First-principles data

Within r2SCAN, MnCoNiSb [F-43m, No. 216] is found to have a Co–Sb nearest-neighbor distance of 2.62 Å, a Mn–Co nearest-neighbor distance of 2.62 Å and a Mn–Ni nearest-neighbor distance of 2.62 Å. Within r2SCAN + spin-orbit coupling, KCaAlF6 [Imma, No. 74] is found to have an energy separation of the spin-split valence bands of 0.00 meV, a valence-band linear Rashba/Dresselhaus spin-splitting coefficient of 0.00 eV Å, a spin-splitting energy ΔE (CB) of 0.00 meV and a spin-splitting coefficient α_CB of 0.00 eV Å. Within HSE06, KMnAsCl6 [P312, No. 149] is found to have a calculated energy gap of 4.37 eV. Within r2SCAN, YMg5 [P-62m] is found to have an average net Bader charge per Y atom of 0.96 e and an average net Bader charge per Mg atom of -0.11 e.